Computed values

The vacancy–aluminum complex (VO–AlSi) in alpha-quartz SiO2 (P3221) (charge 0, spin 1/2, about C1 symmetry, nucleus: O with 1 Si at 1.59 Å and 1 Al at 1.67 Å, 3.9 Å from the atom with the most spin) was studied in r2SCAN on HSE06 geometries (remark: this charge is never the stable one; in a test radical the isotropic part was over 25% off the all-electron value), where its isotropic part of the ¹⁷O hyperfine tensor equals -14.7 MHz and its oxygen-17 anisotropic hyperfine constant b, defined by A∥ = a + 2b equals -3.85 MHz.